Computed values

We ran PBEsol+D3 on ZnIn2SnO6 (R3) (+2.4% uniaxial strain along [0001]) and found that its energy difference ΔE with respect to the unstrained lattice is 3.767 meV per atom and its uniaxial stress (tension positive) is 3.678 GPa.